First-principles data

We ran vdW-DF-C09 on Sc<sub>4</sub>As<sub>3</sub>Se [No. 65] (on the lattice of Sc4As3S) and found that its calculated energy band gap is 0.00 eV.

We ran r2SCAN on Na<sub>2</sub>Li<sub>2</sub>SSe [No. 99] and found that its CBM effective mass is 0.31 m₀.

We ran LDA on Ga<sub>2</sub>AlBAs<sub>4</sub> [No. 111] and found that its CBM effective mass is 0.23 m₀.

When unstrained Ga2O3 (α, corundum, R-3c) is measured, the band gap is 5.1 eV. We ran RS-DDH on corundum-type Ga<sub>2</sub>O<sub>3</sub> (+3% uniaxial strain along [1-100]) and found that its calculated energy band gap is 5.15 eV.